Calculated properties

Within r2SCAN+U, the (1 0 0) surface of Mn₂Sr₂O₅ in Pbam (top layer half a layer of O, then O and SrO, from the bulk band edges) is found to have a VBM depth below vacuum of 5.71 eV.